First-principles data

1. clean Mo(110), surface Mo atom (bonded to 10 Mo, and to O of the adsorbate; 0.1 Å above the adsorbate-free surface's top heavy atom; one of 2 alike) beside intact adsorbed SO2, coverage 0.89 per nm²: r2SCAN ΔSCF on r2SCAN+rVV10 geometries (remark: at best metastable, as a reacted form is lower) BE(Mo 3d5/2) relative to the Fermi edge with single-line experimental calibration 227.89 eV, Mo 3d5/2 relative binding energy (substrate line set to zero) -0.01 eV, initial-state component of the Mo 3d5/2 binding energy shift with respect to the substrate line 0.13 eV, final-state relaxation term in BE(Mo 3d5/2) − BE(substrate Mo 3d5/2) -0.14 eV
2. a-SiO₂ between two Mo(110) contacts (1.8 extra O/nm²), Mo atom (bonded to 1 F at 2.14 Å and 9 Mo at 2.64 to 3.15 Å; bonded to the added F; in the electrode's outer plane) at interstitial F (1.7 Å into the amorphous SiO2 from the electrode's outer plane) in a stack: PBEsol ΔSCF on r2SCAN geometries (remark: atoms' shifts narrowly missed their lab check; one small model of the interface; the stack has a lower, rebuilt form) Mo 3d5/2 XPS peak position in binding energy (E_F = 0, calibrated to one measured peak) 228.11 eV, shift in the molybdenum 3d binding energy from its average in the interior of the electrode in the structure without the defect -0.02 eV, molybdenum 3d chemical shift excluding final-state screening, referred to the average photoemission line inside the electrode when the defect is not present 0.15 eV, total minus initial-state Mo 3d core-level shift, both measured from the mean line inside the electrode in the defect-free model -0.17 eV